* P21/c monoclinic phase of Hf₀.₅Zr₀.₅O₂ with Ga dopants at 12.5% of cation sites and charge-neutralizing O vacancies at 3.12% of sites, 0% biaxial strain relative to the polar phase's (111) plane, lowest-energy orientation for this phase, one Hf₁₄Zr₁₄Ga₄O₆₂ SQS cell: r2SCAN+rVV10 (remark: the monoclinic phase is strongly distorted) mean atomic charge of Hf from Bader analysis 2.73 e
* tetragonal (P42/nmc) HfO2 with Al on 6.25% of the cation sites and Ta on 6.25% of the cation sites, clamped to the polar phase's (001) plane at -2% biaxial strain, in its own lowest orientation, one quasi-random Hf28Al2Ta2O64 cell: r2SCAN+rVV10 (remark: the tetragonal cell is distorted, and is tetragonal only on average) mean atomic charge of Hf from Bader analysis 2.73 e